Simulation summary

Task: estimate the rMGGAC result for tetragonal Ga$_2$Al$_4$P$_3$Sb$_3$ [P$\bar{4}$m2] ((001) plane strained biaxially by -1.2%) (remark: doubtful).
Answer: conduction-band effective mass 0.29 m_e

Task: estimate the HSE result for Cs4RbCuSb2 [R-3m] (+1% uniaxial strain along [1-100]).
Answer: conduction-band effective mass 0.20 m_e

Task: estimate the GGA-PBEsol result for orthorhombic scandium sesquiselenide [Fddd] (+3% uniaxial deformation along [001], cell otherwise fixed) (remark: doubtful).
Answer: conduction-band effective mass 0.39 m_e

Q: What does WC give for monoclinic CaPbAl$_2$O$_5$ [Cm]?
A: The conduction-band effective mass is 0.43 m_e.

Q: What does EV93 give for rhombohedral NiPbH$_6$ [R$\bar{3}$m]?
A: The conduction-band effective mass is 0.44 m_e.

Task: estimate the rev-vdW-DF2 result for rhombohedral Sr$_2$AsI [R$\bar{3}$m].
Answer: conduction-band effective mass 0.40 m_e

Task: estimate the r2SCAN+D3(BJ) result for triclinic C$_7$H$_7$ClO$_4$ [P$\bar{1}$] (pressure: 2 GPa) (remark: doubtful: two programs disagree under rVV10).
Answer: conduction-band effective mass 5.82 m_e

Task: estimate the GGA-PBEsol result for rhombohedral CsCuF$_6$ [R$\bar{3}$] ((10$\bar{1}$0) plane strained biaxially by +1.5%) (remark: doubtful).
Answer: conduction-band effective mass 2.77 m_e